HSE12 predicts that a MgSc2Hf(10-10) slab (space group R-3m, rhombohedral) (3.7 Å thick film) (remark: doubtful: a label or description may not fit the structure that was computed) has an electronic density of states near the Fermi level (within about 0.2 eV) of 1.188 states/eV per atom. r²SCAN+SOC predicts that a Ti substitutional on Ta (Ti_Ta) (site 1 of 2) in HfTa2MoC3 (space group R3m, rhombohedral) (substitution level 1/8) has an electronic density of states near the Fermi level (within about 0.4 eV) of 0.291 states/eV per atom. HISS gives a neutral Ru-on-Sc antisite defect (Ru_Sc) (site 3 of 3) in Sc5TiRu6 (space group Cmmm, orthorhombic) (36-atom simulation cell) an electronic density of states near the Fermi level (within about 0.4 eV) of 0.399 states/eV per atom. PET-OMat-S (machine-learned potential) gives Ti3VC2N2 (space group C2/m, monoclinic) a V/N of 9.6 Å³/atom.